First-principles data

Nb3Mo in Pm-3n, No. 223 by r2SCAN -> ρ 8.79 g/cm3, ΔE vs. competing phases 137 meV per atom, cohesion energy 6.17 eV per atom, electronic DOS g(E_F) 1.28 per eV per atom
CaIn2Sb2 in P63/mmc, No. 194 by r2SCAN+rVV10 -> total magnetic moment per atom 0.00 μB/atom